First-principles data

According to DFT-PBEsol, TaNbMoNi (#216) has a K_0 of 223 GPa.

At the PET-OMAD-S (machine-learned potential) level, ordered Sn₀.₅Ge₀.₂₅Si₀.₂₅ (#156) shows a K_0 of 51 GPa.

At the SevenNet-l3i5 (machine-learned potential) level, Mg₃Ru₂Ag (#123) shows a K_0 of 96 GPa.

According to Stillinger-Weber (force field), ordered Cd₀.₂Zn₀.₈S (#160) has a K_0 of 79 GPa.

According to DFT-PBEsol, Rb₂PbF₂Cl₂ (#139) has a K_0 of 25 GPa.

At the DFT-r2SCAN level, tellurium dioxide (TeO₂) (#19) shows a K_0 of 28 GPa. Experimentally, TeO2 (P41212) has a bulk modulus of 46 GPa.

According to DFT-PBEsol, TiVIr₂O₈ (#71) has a K_0 of 270 GPa.

At the DFT-r2SCAN level, Ti₂RhPtSi₂ (#187) shows a K_0 of 199 GPa.

At the HSE06+D3(BJ) level, ordered In₀.₇₅Ga₀.₂₅Te₀.₅Se₀.₂₅S₀.₂₅ (#8) shows a K_0 of 28 GPa.

According to DFT-PBEsol, Pt7Ag (Fm-3m) has a K_0 of 266 GPa.

At the PET-OMat-S (machine-learned potential) level, InHfSb (#129) shows a K_0 of 78 GPa.

According to DFT-r2SCAN, BaEu4Sc (P4/mmm) has a K_0 of 15 GPa.